Simulation summary

Formula & Symmetry & Method & Result \\
\hline
Au1 N1 S1 Si1 & Pccn & r2SCAN+rVV10 & formation energy -0.65 eV/atom \\
Cd4 Ge1 Se4 Te2 & Cc & HSE06+D3 & calculated band gap 1.89 eV \\